Computed values

1. La4RuPt2 (Pbam): r²SCAN Pt 5d orbital occupancy per atom 9.0, mean energy of the filled platinum 5d states measured from the Fermi level -3.34 eV
2. tetragonal CoPt15Zn4 (P4/mmm): r²SCAN Co 3d orbital occupancy per atom 7.5, mean energy of the filled cobalt 3d states measured from the Fermi level -2.94 eV, Pt 5d orbital occupancy per atom 9.0, mean energy of the filled platinum 5d states measured from the Fermi level -3.42 eV, Zn 3d orbital occupancy per atom 10, mean energy of the filled zinc 3d states measured from the Fermi level -7.14 eV
3. tetragonal Co14IrPt (P4/mmm): r²SCAN Co 3d orbital occupancy per atom 7.7, mean energy of the filled cobalt 3d states measured from the Fermi level -2.93 eV, Ir 5d orbital occupancy per atom 8.2, mean energy of the filled iridium 5d states measured from the Fermi level -3.45 eV, Pt 5d orbital occupancy per atom 9.1, mean energy of the filled platinum 5d states measured from the Fermi level -4.27 eV
4. Nb4VMo (P-3m1): r²SCAN Nb 4d orbital occupancy per atom 4.3, mean energy of the filled niobium 4d states measured from the Fermi level -1.85 eV, V 3d orbital occupancy per atom 3.8, mean energy of the filled vanadium 3d states measured from the Fermi level -1.37 eV, Mo 4d orbital occupancy per atom 5.3, mean energy of the filled molybdenum 4d states measured from the Fermi level -1.92 eV
5. monoclinic C16H8F2N2O2 (P21/c): r2SCAN+rVV10 C 2p orbital occupancy per atom 2.5, VBM-referenced center of mass of the occupied C 2p partial DOS -5.77 eV, H 1s orbital occupancy per atom 0.6, VBM-referenced center of mass of the occupied H 1s partial DOS -7.12 eV, O 2p orbital occupancy per atom 4.6, VBM-referenced center of mass of the occupied O 2p partial DOS -4.28 eV
6. OsBr2F2 (Cmmm): r2SCAN+rVV10 Os 5d orbital occupancy per atom 6.0, VBM-referenced center of mass of the occupied Os 5d partial DOS -3.05 eV, Br 4p orbital occupancy per atom 5.1, VBM-referenced center of mass of the occupied Br 4p partial DOS -3.21 eV, F 2p orbital occupancy per atom 5.5, VBM-referenced center of mass of the occupied F 2p partial DOS -4.55 eV
7. rhombohedral Sc4CoCu2Zn (R-3m): r²SCAN Sc 3d orbital occupancy per atom 2.0, mean energy of the filled scandium 3d states measured from the Fermi level -1.76 eV, Co 3d orbital occupancy per atom 7.9, mean energy of the filled cobalt 3d states measured from the Fermi level -1.89 eV, Cu 3d orbital occupancy per atom 9.7, mean energy of the filled copper 3d states measured from the Fermi level -3.31 eV
8. rhombohedral Cd2Ga3CrO8 (R-3m): r2SCAN+U Cd 4d orbital occupancy per atom 9.9, VBM-referenced center of mass of the occupied Cd 4d partial DOS -6.64 eV, Ga 4s orbital occupancy per atom 0.5, VBM-referenced center of mass of the occupied Ga 4s partial DOS -5.82 eV, Ga 4p orbital occupancy per atom 0.7, VBM-referenced center of mass of the occupied Ga 4p partial DOS -3.87 eV
9. triclinic C15H12O7 (P-1): r2SCAN+rVV10 C 2p orbital occupancy per atom 2.6, VBM-referenced center of mass of the occupied C 2p partial DOS -5.43 eV, H 1s orbital occupancy per atom 0.7, VBM-referenced center of mass of the occupied H 1s partial DOS -5.89 eV, O 2p orbital occupancy per atom 4.5, VBM-referenced center of mass of the occupied O 2p partial DOS -4.32 eV
10. monoclinic CsCdRuBr6 (C2): r2SCAN+rVV10 Br 4p orbital occupancy per atom 5.5, VBM-referenced center of mass of the occupied Br 4p partial DOS -2.68 eV
11. cubic Ir2CuGe (Fm-3m): r²SCAN Ir 5d orbital occupancy per atom 8.2, mean energy of the filled iridium 5d states measured from the Fermi level -3.28 eV, Cu 3d orbital occupancy per atom 9.7, mean energy of the filled copper 3d states measured from the Fermi level -2.78 eV, Ge 4s orbital occupancy per atom 1.4, mean energy of the filled germanium 4s states measured from the Fermi level -10.50 eV
12. C12H14N2O8S2 (P21/c): r2SCAN+rVV10 C 2p orbital occupancy per atom 2.9, VBM-referenced center of mass of the occupied C 2p partial DOS -4.79 eV, H 1s orbital occupancy per atom 0.7, VBM-referenced center of mass of the occupied H 1s partial DOS -5.53 eV, O 2p orbital occupancy per atom 4.7, VBM-referenced center of mass of the occupied O 2p partial DOS -2.77 eV
13. tetragonal MnTaWO6 (P42nm): r2SCAN+U O 2p orbital occupancy per atom 5.0, VBM-referenced center of mass of the occupied O 2p partial DOS -4.24 eV
14. monoclinic Na3Ce2YSe6 (C2/m): r2SCAN+rVV10 Ce 5d orbital occupancy per atom 1.8, Ce 4f orbital occupancy per atom 1.2, VBM-referenced center of mass of the occupied Ce 4f partial DOS -0.25 eV, Y 4d orbital occupancy per atom 1.7, Se 4p orbital occupancy per atom 4.8, VBM-referenced center of mass of the occupied Se 4p partial DOS -2.83 eV
15. Zn2NiWO6 (P21/c): r2SCAN+U Zn 3d orbital occupancy per atom 9.9, VBM-referenced center of mass of the occupied Zn 3d partial DOS -4.76 eV, Ni 3d orbital occupancy per atom 8.2, VBM-referenced center of mass of the occupied Ni 3d partial DOS -2.60 eV, W 5d orbital occupancy per atom 3.0, VBM-referenced center of mass of the occupied W 5d partial DOS -4.76 eV
16. Ba2Pd3Sn4Bi (P-4m2): r²SCAN Ba 5p orbital occupancy per atom 6.0, mean energy of the filled barium 5p states measured from the Fermi level -13.75 eV, Pd 4d orbital occupancy per atom 9.4, mean energy of the filled palladium 4d states measured from the Fermi level -3.01 eV, Sn 5s orbital occupancy per atom 1.6, mean energy of the filled tin 5s states measured from the Fermi level -7.27 eV
17. monoclinic Rb2BeAsH (P21/m): r2SCAN+rVV10 Rb 4p orbital occupancy per atom 6.0, VBM-referenced center of mass of the occupied Rb 4p partial DOS -11.69 eV, As 4s orbital occupancy per atom 1.5, VBM-referenced center of mass of the occupied As 4s partial DOS -9.15 eV, As 4p orbital occupancy per atom 4.2, VBM-referenced center of mass of the occupied As 4p partial DOS -0.84 eV
18. monoclinic lithium triniobate (Cm): r²SCAN Nb 4d orbital occupancy per atom 2.5, VBM-referenced center of mass of the occupied Nb 4d partial DOS -3.86 eV, O 2p orbital occupancy per atom 4.8, VBM-referenced center of mass of the occupied O 2p partial DOS -2.55 eV
19. orthorhombic Sc3AsN (Cmcm): r²SCAN Sc 3d orbital occupancy per atom 1.8, mean energy of the filled scandium 3d states measured from the Fermi level -2.16 eV, As 4s orbital occupancy per atom 1.6, mean energy of the filled arsenic 4s states measured from the Fermi level -11.47 eV, As 4p orbital occupancy per atom 4.1, mean energy of the filled arsenic 4p states measured from the Fermi level -3.48 eV
20. triclinic Fe3Cr2Sb(PO4)6 (P1): r2SCAN+U Fe 3d orbital occupancy per atom 5.6, VBM-referenced center of mass of the occupied Fe 3d partial DOS -7.90 eV, Cr 3d orbital occupancy per atom 4.3, VBM-referenced center of mass of the occupied Cr 3d partial DOS -2.02 eV, Sb 5s orbital occupancy per atom 0.7, VBM-referenced center of mass of the occupied Sb 5s partial DOS -12.75 eV
21. AmPO4 monazite: r²SCAN Am 6d orbital occupancy per atom 1.1, VBM-referenced center of mass of the occupied Am 6d partial DOS -5.20 eV, Am 5f orbital occupancy per atom 6.2, VBM-referenced center of mass of the occupied Am 5f partial DOS -0.63 eV, P 3p orbital occupancy per atom 1.0, VBM-referenced center of mass of the occupied P 3p partial DOS -6.78 eV
22. monoclinic Cu5Te2S2 (C2/m): r²SCAN Cu 3d orbital occupancy per atom 9.7, mean energy of the filled copper 3d states measured from the Fermi level -2.51 eV, Te 5s orbital occupancy per atom 1.9, mean energy of the filled tellurium 5s states measured from the Fermi level -11.71 eV, Te 5p orbital occupancy per atom 4.4, mean energy of the filled tellurium 5p states measured from the Fermi level -3.34 eV
23. YCo4B4 (P42/n): r²SCAN Y 4d orbital occupancy per atom 2.0, mean energy of the filled yttrium 4d states measured from the Fermi level -3.77 eV, Co 3d orbital occupancy per atom 7.8, mean energy of the filled cobalt 3d states measured from the Fermi level -2.48 eV, B 2p orbital occupancy per atom 2.6, mean energy of the filled boron 2p states measured from the Fermi level -4.61 eV
24. triclinic C17H11NO (P-1): r2SCAN+rVV10 N 2p orbital occupancy per atom 3.5, VBM-referenced center of mass of the occupied N 2p partial DOS -3.96 eV
25. rhombohedral Y5Fe2B6 (R-3m): r²SCAN Y 4d orbital occupancy per atom 2.1, mean energy of the filled yttrium 4d states measured from the Fermi level -1.63 eV, Fe 3d orbital occupancy per atom 6.8, mean energy of the filled iron 3d states measured from the Fermi level -1.91 eV, B 2p orbital occupancy per atom 2.5, mean energy of the filled boron 2p states measured from the Fermi level -4.37 eV
26. La2CuTiSe5 (Cmc21): r²SCAN La 5d orbital occupancy per atom 1.8, La 4f orbital occupancy per atom 0.2, VBM-referenced center of mass of the occupied La 4f partial DOS -2.20 eV, Cu 3d orbital occupancy per atom 9.7, VBM-referenced center of mass of the occupied Cu 3d partial DOS -2.43 eV, Ti 3d orbital occupancy per atom 2.7
27. tetragonal TiIrAuZn (P4mm): r²SCAN Ti 3d orbital occupancy per atom 2.9, mean energy of the filled titanium 3d states measured from the Fermi level -2.58 eV, Ir 5d orbital occupancy per atom 8.1, mean energy of the filled iridium 5d states measured from the Fermi level -3.35 eV, Au 5d orbital occupancy per atom 9.7, mean energy of the filled gold 5d states measured from the Fermi level -5.17 eV
28. monoclinic GaRhSe3 (P21/m): r2SCAN+rVV10 Ga 4s orbital occupancy per atom 1.1, VBM-referenced center of mass of the occupied Ga 4s partial DOS -6.93 eV, Ga 4p orbital occupancy per atom 1.7, Rh 4d orbital occupancy per atom 8.0, VBM-referenced center of mass of the occupied Rh 4d partial DOS -2.31 eV, Se 4p orbital occupancy per atom 4.3
29. triclinic Cs6Bi4O9 (P-1): r²SCAN Cs 5p orbital occupancy per atom 5.9, VBM-referenced center of mass of the occupied Cs 5p partial DOS -7.48 eV, Bi 6s orbital occupancy per atom 1.5, VBM-referenced center of mass of the occupied Bi 6s partial DOS -8.34 eV, Bi 6p orbital occupancy per atom 1.7, VBM-referenced center of mass of the occupied Bi 6p partial DOS -2.63 eV
30. tetragonal Mg2PdAu (P4/mmm): r²SCAN Pd 4d orbital occupancy per atom 9.7, mean energy of the filled palladium 4d states measured from the Fermi level -3.02 eV, Au 5d orbital occupancy per atom 9.8, mean energy of the filled gold 5d states measured from the Fermi level -5.24 eV
31. monoclinic Ba5Au2N2 (C2/m): r2SCAN+rVV10 Ba 5p orbital occupancy per atom 6.0, mean energy of the filled barium 5p states measured from the Fermi level -13.48 eV, Au 5d orbital occupancy per atom 9.9, mean energy of the filled gold 5d states measured from the Fermi level -4.58 eV, N 2p orbital occupancy per atom 4.7, mean energy of the filled nitrogen 2p states measured from the Fermi level -1.36 eV
32. trigonal Cu4Zn3Al2 (P-3m1): r²SCAN Cu 3d orbital occupancy per atom 9.8, mean energy of the filled copper 3d states measured from the Fermi level -4.03 eV, Zn 3d orbital occupancy per atom 10, mean energy of the filled zinc 3d states measured from the Fermi level -8.19 eV, Al 3p orbital occupancy per atom 3.2, mean energy of the filled aluminum 3p states measured from the Fermi level -4.33 eV